Compound  Symmetry  Theory  ΔH$_{f}$ [eV atom⁻¹]
HfNi$_{2}$Si  P6$_{3}$/mmc  DFT (PBEsol)  -0.80